| Compound | Symmetry | Case | Method | E_form [eV] |
|---|---|---|---|---|
| BaPtIrGe2 | I-4m2 | neutral Ir interstitial, 25-atom cell, from the pure elements | DFT (PBEsol) | 1.8 |